First-principles data

At the PBEsol0 level, rhombohedral RbZnCdBO3Cl2 (R3) (at 0.5 GPa) shows a calculated band gap of 5.5 eV.
At the vdW-DF-cx level, double perovskite Ba2MnWO6 (Fm-3m) (remark: not the ground state) shows a volume of 14 Å³ per atom.
At the DFT (PBEsol) level, rhombohedral ruthenium germanide Ru3Ge4 (R-3m) (remark: doubtful: the average over energy may be far from the value at the Fermi level itself, and can even change the other way) shows a density of states within about 0.2 eV of the Fermi level of 0.526 states/eV per atom.
At the DFT (PBEsol) level, trigonal yttrium iron sulfide YFe2S6 (P-31m) (remark: without LO-TO splitting) shows a top optical phonon of 366 cm⁻¹.
According to r2SCAN meta-GGA, trigonal magnesium lead zinc sulfide Mg2PbZnS4 (P3m1) has a mean electron mass of 0.77 electron masses.
At the PBEsol+DMFT level, TaRu7 (Fm-3m) shows a largest lasting moment of a d shell in the paramagnet of 0.126 μB, a largest instantaneous moment of a d shell of 1.597 μB and a mass enhancement of the quasiparticles of 1.209.
According to EV93, orthorhombic calcium strontium orthosilicate (Cmcm) (remark: doubtful) has a hole mass (harmonic mean over directions) of 1.136 m_e.
According to PBEsol+SOC, rhombohedral silver thulium sulfide AgTmS2 (R-3m) has a calculated band gap of 0.0 eV.